Formula	Space group	System	Theory	Result
cubic AlLaMgY	F-43m, no. 216	-	DFT-PBEsol	lowest zone-centre optic mode frequency (negative when imaginary) 140.5 1/cm
BaZnO2	R-3m	-	revPBE0	calculated band gap 4.68 eV
hexagonal AgBaCu	P-6m2, no. 187	-	r²SCAN+D3(BJ)-ATM	E_form -0.10 eV per atom
HfZrCO	R3m	-	DFT-PBEsol	elastic stiffness coefficient c33 435.4 GPa; elastic stiffness coefficient c44 87.97 GPa; directionally averaged bare plasma frequency 2.012 eV; ħω_p,ab 2.185 eV; c-axis unscreened plasma energy 1.611 eV; orientation-averaged ρλ product 47.34 10⁻¹⁶ Ω m²
Cd3Zn2SeTe4	I-4m2	-	DFT (r2SCAN)	lowest zone-centre optic mode frequency (negative when imaginary) 29.58 1/cm
orthorhombic ordered RbCuS0.5Se0.5	Amm2, no. 38	keeping the Cs2Cu2SSe lattice	DFT (r2SCAN)	low-frequency dielectric constant 9.5
K2NiF4-type O4Sr2V	-	+3% biaxial strain parallel to (001)	PBEsol+DMFT	largest local d moment surviving at long times in the paramagnet 0.770 μ_B; maximum instantaneous local moment of a d shell 1.567 μ_B; mass enhancement factor 2.246
ScIn3O6	P-6m2	-	SevenNet-l3i5 (machine-learned potential)	V/N 13.6 Å3/atom